* Mo2WNbS8 [P3m1], point defect V_Mo[0] (site 2 of 2), 36 atoms per supercell: GFN1-xTB (tight binding) DOS within ~0.4 eV of EF 0.493 states/eV per atom